First-principles data

We ran r²SCAN on CaTi$_3$N$_4$ [R-3m, #166] and found that its net spin moment is 0.0 μB per atom.

When BeSnN$_2$ [Pna2$_1$, #33] is calculated with r²SCAN, the net spin moment is 0.0 μB per atom.

When Ta$_2$V$_4$O$_9$ [P-3c1, #165] is calculated with r²SCAN, the net spin moment is 0.0 μB per atom.

When weberite-type Y$_3$TaO$_7$ [C222$_1$, #20] is calculated with r²SCAN, the net spin moment is 0.0 μB per atom.

When beta-MgPd$_3$ is calculated with r²SCAN, the net spin moment is 0.0 μB per atom.

We ran r²SCAN on hexagonal WO3 [P6/mmm] and found that its net spin moment is 0.0 μB per atom.

We ran PBEsol on ZnGaHfN$_3$ [Cc, #9] and found that its net spin moment is 0.0 μB per atom.

We ran PBEsol on ErIr2Pt [P4/mmm] (remark: 4f moments left out) and found that its net spin moment is 0.0 μB per atom.

We ran r²SCAN on ZrTi$_2$W$_2$AlC$_4$ [P6$_3$/mmc, #194] and found that its net spin moment is 0.0 μB per atom.

When Ta7C3 [P-3] is calculated with r²SCAN, the net spin moment is 0.0 μB per atom.

We ran r²SCAN on Zr2TaNb2Al15 [I4/mmm] and found that its net spin moment is 0.0 μB per atom.

When ZnGa$_6$GeP$_8$ [P-42m, #111] is calculated with r²SCAN, the net spin moment is 0.0 μB per atom.

When PrIr4Ga [Pmma] is calculated with r²SCAN (remark: 4f moments left out), the net spin moment is 0.0 μB per atom.

We ran r²SCAN on BiMgZnInO$_6$ [Pna2$_1$, #33] and found that its net spin moment is 0.0 μB per atom.

When LuTc2SiC [Immm] is calculated with r²SCAN, the net spin moment is 0.0 μB per atom.

When Y$_2$IrTaO$_7$ [Imma, #74] is calculated with r²SCAN, the net spin moment is 0.0 μB per atom.

We ran r²SCAN on MgTaOs$_2$ [Fm-3m, #225] and found that its net spin moment is 0.0 μB per atom.

When defect pyrochlore KTaO$_3$ is calculated with r²SCAN, the net spin moment is 0.0 μB per atom.

We ran r²SCAN on Nb$_2$Be [I4/mcm, #140] and found that its net spin moment is 0.0 μB per atom.

We ran r²SCAN on CaBe2Ge2-type YIr$_2$Si$_2$ and found that its net spin moment is 0.0 μB per atom.

When ScTi3Fe4Sb4 [P-43m] is calculated with r²SCAN, the net spin moment is 0.4 μB per atom.

When RbBeNbO$_4$ [P31c, #159] is calculated with r²SCAN, the net spin moment is 0.0 μB per atom.

When TiSi [Cmcm, #63] is calculated with r²SCAN, the net spin moment is 0.0 μB per atom.

When CaCdHf$_2$O$_6$ [P2$_1$/m, #11] is calculated with r²SCAN, the net spin moment is 0.0 μB per atom.